First-principles data

Crystal & Symmetry & Method & Calculated energy band gap [eV] \\
\hline
BiSb$_3$Se$_4$Te$_2$ & Cm & HLE17 & 0.96 \\